Simulation summary

formula & symmetry & case & theory & result \\
\hline
Fe$_{5}$Ga & Cmmm & (100) slab, 5.9 Å thick layer & PBEsol & total magnetic moment per atom 1.96 μ_B/atom \\
LiSr$_{2}$RuO$_{6}$ & P2$_{1}$/c & K-for-Sr substitution (K$_\text{Sr}$), 1 out of 8 & r²SCAN & cell parameter a 5.547 angstrom; unit-cell parameter b 5.546 angstrom; lattice parameter c 9.543 angstrom; mean distance between the dopant and its 12 nearest neighbours 2.821 angstrom; relative variation of the volume per atom 0.257 % \\